DFT results

orthorhombic BaP4Te2 in Pnma, no. 62, Ge_P defect, Wyckoff 4c, x = 0.38, y = 0.25, z = 0.12, in the chemical potential limit that most favors the defect
functional: r²SCAN+rVV10 with HSE06 band edges
defect formation energy with E_F halfway between the VBM and CBM: 0.45 eV

orthorhombic Co2N in Pnnm, no. 58, (0 1 0)-oriented surface, terminated by half a plane of N, with Co beneath
functional: r2SCAN
E_vac − E_F: 5.27 eV